Simulation summary

- free-standing θ-Al2O3(001) slab (C2/m) with 6 cation layers, orientation referred to a 11.8 Å × 2.9 Å × 5.6 Å cell, 2×1 periodic cell, after adsorption of 2 HF per 34 Å² on each face: r²SCAN+rVV10 (remark: not checked against measurements) mean effective coordination number CN_eff for cation plane 1 from the top surface and its counterpart from the bottom surface 4.8, mean effective coordination number CN_eff for cation plane 2 from the top surface and its counterpart from the bottom surface 4.9, mean effective coordination number CN_eff for cation plane 3 from the top surface and its counterpart from the bottom surface 4.9
- AlBr2Cl surface species on an Al3Ta(110) slab with aluminum termination: detailed balance with unit sticking on optB88-vdW//rev-vdW-DF2 (remark: the same calculation in rev-vdW-DF2 missed its lab check on binding energies) log₁₀ of the desorption rate coefficient in s⁻¹ at 200 °C -7.2, log₁₀ of the desorption rate coefficient in s⁻¹ at 300 °C -3.0, log₁₀ of the desorption rate coefficient in s⁻¹ at 400 °C -0.1